DFT results

NaLuPd6O8 (Pm-3) by PBEsol, at 300 K with vibrations -> PBEsol volume at 300 K including vibrational effects 11.77 A^3/atom
Ca6La6O3(BO3)8 (Cm) by DD-r2SCANH with spin-orbit coupling -> DD-r2SCANH minimum direct gap minus fundamental gap 0.00 eV
RbLu2F7 (Cccm) by DFT-r2SCAN -> V/N 16.5 A^3/atom
MoF3 (R-3c) by DFT-r2SCAN -> theoretical smallest direct gap 2.62 eV
Rb2Te9 (C2) by r2SCAN+rVV10 -> static dielectric constant ε_0 30.3
HfNF (R-3m) by r2SCAN+rVV10 -> V/N 12.7 A^3/atom
BaSc2F8 (Amm2) by DFT-r2SCAN -> formation energy per atom -4.19 eV atom⁻¹
ScTiTaO6 (P21/c) by DFT-HSE06 -> theoretical VBM–CBM gap 5.00 eV
Li2CdSnS4 (I-42m) by DFT-r2SCAN -> mass density 3.41 g cm⁻³, energy relative to competing phases -7 meV/atom, E_coh 3.42 eV atom⁻¹
WOSCl6 (P1) by r2SCAN+rVV10 -> formation energy per atom -1.04 eV atom⁻¹
Li2AuSb (P63/mmc) by r2SCAN+rVV10 -> magnetization M 0.00 Bohr magnetons per atom
NiSb2 (Pnnm) by DFT-r2SCAN -> planar-surface α_s 39 %, −ε′/ε″ (555 nm) 0.00, reflectivity at 555 nm 62 %, visible light transmittance of a film 10 nm thick 12 %, variation of reflectance R with polarisation at 555 nm 4 points